Simulation summary

Formula  Space group  Theory  Remark  Electron effective mass [m_e]
Ga3Al2P3As2  Imm2, orthorhombic  DFT-r2SCAN  doubtful  0.29
RbKNaP  P63mc  DFT-PBEsol  -  0.12
SrCaMgAsBi  Cmc21  DFT-PBEsol  doubtful  0.28
AgPO3  C2/m, monoclinic  r2SCAN+D4  -  0.45
SrSc2O4  C2/m, monoclinic  rVV10  doubtful  1.91
AuGaSe2  P-4m2, tetragonal  HISS  -  0.06
Na2PdPtP2S8  Fmmm, orthorhombic  DFT-r2SCAN  -  0.54
CsLuCdBr6  P312, trigonal  DFT-r2SCAN  -  0.65
SrPbMgO2ICl  Cm, monoclinic  HISS+SOC  -  0.70
Zr2TaNb5Se12  P1  SCAN+rVV10  -  1.16
Al6GaP4As3  R3m  AK13  -  0.46
Mg2AsN3  Cmc21  DFT-r2SCAN  -  0.29
CaSn2S3  I4/mmm, tetragonal  LDA (VWN)  doubtful: the gap is so narrow that the bands may be inverted  0.09
In2GaAl2Sb5  I-4m2, tetragonal  optB86b-vdW  doubtful: the gap is so narrow that the bands may be inverted  0.02
MgCd2HgSSe3  Pm, monoclinic  LAK  -  0.13
Ba2IrH5  I4mm, tetragonal  DFT (LDA)  doubtful  0.89
SrMgTi2N4  P4mm, tetragonal  DFT-PBEsol  doubtful  0.23
MgZnSiO4  Imma, orthorhombic  DFT-PBEsol  -  0.33
Zn2TiPbO6  R3, rhombohedral  DFT-r2SCAN  -  0.44
MgPb3SnS5  R3m  TASK  -  0.30
Ag2GaAlO4  I-4  DFT-r2SCAN  -  0.30
Ag2InF5  Immm, orthorhombic  r2SCAN+D3(BJ)-ATM  -  0.49
Ga4SnO8  C2/m, monoclinic  DFT (LDA)  -  0.25
CsK2Rb2F5  C2/m, monoclinic  r2SCAN+D3(BJ)  -  0.48